DFT results

Ni11AsSi4 (space group Ama2, orthorhombic) (widely separated impurity pair) was studied in HSE06, where its density of states within about 0.4 eV of the Fermi level equals 0.468 states/eV per atom.
Within HSE06, a (0 0 1)-oriented surface of Sc8Hf2Zr (space group P-1, triclinic) (13.7-Å-thick slab) (remark: doubtful: it includes the strain energy of another functional's geometry) is found to have a surface energy of 1.34 J/m2.
Within MACE-MPA-0 (machine-learned potential), SrCa5Se6 (space group P-62m, hexagonal) is found to have a shear modulus (Hill average) of 28.61 GPa, a Young's modulus (Hill average) of 71.01 GPa, a highest zone-centre vibration of the computed cell of 244.9 cm⁻¹, an energy of mixing from CaSe and SrSe in the P63/mmc structure of 5.133 meV/atom, a Poisson's ratio (Hill average) of 0.241 and a longitudinal speed of sound in a polycrystal of 4.690 km/s.
Li4SnPbI8 (space group P-1, triclinic) was studied in PBEsol+D3 (remark: doubtful: it includes the strain energy of another functional's geometry), where its energy of mixing from Li2SnI4 and Li2PbI4 in the C2/m structure equals 0.053 meV/atom.
Nitrogen replacing oxygen in Ca3ZnO (space group R-3m, rhombohedral) (on 1 of 7 sublattice sites) was studied in HSE06, where its density of states within about 0.4 eV of the Fermi level equals 0.414 states/eV per atom.
Within SG4, a neutral silicon vacancy defect (3-fold site) in LaPtSi2 (space group Cmcm, orthorhombic) (supercell size: 32 atoms) is found to have a density of states within about 0.4 eV of the Fermi level of 0.393 states/eV per atom.
BeAg2SnTe2S2 (space group C2, monoclinic) was studied in BEEF-vdW, where its hole mass (harmonic mean over directions) equals 0.210 m_e and its energy of mixing from BeAg2SnS4 and BeAg2SnTe4 in the I-4 structure equals 26.24 meV/atom.
Within PBEsol, CaYPd4Al2 (space group P-6m2) is found to have an elastic constant C33 of 101.2 GPa, an elastic constant C44 of 36.02 GPa, a Poisson's ratio (Hill average) of 0.310, a longitudinal speed of sound in a polycrystal of 4.477 km/s, a transverse speed of sound in a polycrystal of 2.351 km/s and an elastic Debye temperature of 295.5 K.
A neutral C vacancy in Ti3SnC (space group Cmcm) (30-atom cell) was studied in PBEsol, where its density of states within about 0.4 eV of the Fermi level equals 0.793 states/eV per atom.
Within r2SCAN, the (001) surface of Ta2WC3 (space group I4/mmm) (19.8 Å film) is found to have a work function of 3.86 eV.
A (0 1 0)-oriented surface of TaW2Mo4 (space group Cm, monoclinic) (4.7-Å-thick slab) was studied in HSE06, where its density of states within about 0.2 eV of the Fermi level equals 0.692 states/eV per atom.
A (0 0 1)-oriented surface of Au5In2 (space group C2/c, monoclinic) (15.0-Å-thick slab) was studied in HISS, where its density of states within about 0.2 eV of the Fermi level equals 0.257 states/eV per atom.